crystal & system & method & central atom–ligand distance d(Bi–I) [angstrom] & I–Bi–I angle [°] \\
\hline
gaseous BiI3 & name: bismuth triiodide & ωB97X-D3(BJ) & 2.733 & 98 \\